Computed values

K4S3Cl2 (space group Pmn21, #31) by at 0 K, r2SCAN+rVV10 → largest component of the clamped Pockels tensor 13.04 pm/V, maximum clamped electro-optic figure of merit n³r 76.4 pm/V, clamped (n³r/ε)_max with ε along the field 11.47 pm/V
Li3MgCd2P3 (space group Imm2, #44) by at 0 K, PBEsol → largest component of the clamped Pockels tensor 5.91 pm/V, maximum clamped electro-optic figure of merit n³r 166.1 pm/V, max. n³r^S/ε (ε parallel to the field) 10.97 pm/V